First-principles data

Task: estimate the DFT-r2SCAN result for an V atom inserted into amorphous WSi2 (initially placed in the largest voids and relaxed, averaged over sites) (remark: a learned potential made the glass).
Answer: QB(V), relaxed site 0.89 e, volume of the Bader basin of V at its resting site 10.4 Å^3, magnetic moment of V at its equilibrium site 0.9 Bohr magnetons and equilibrium distance between V and the closest atom 2.40 Å

Q: What does DFT-r2SCAN give for an V atom inserted into amorphous TaB2 (initially placed in the largest voids and relaxed, averaged over sites) (remark: a learned potential made the glass)?
A: The net atomic charge of V from Bader analysis, saddle point of the easiest hop is 0.90 e, the Bader volume of V at the saddle point of the lowest-barrier hop is 9.8 Å^3, the local moment on the V atom at the top of the lowest migration barrier is 0 Bohr magnetons and the V nearest-neighbor distance in the transition state of the easiest hop is 2.07 Å.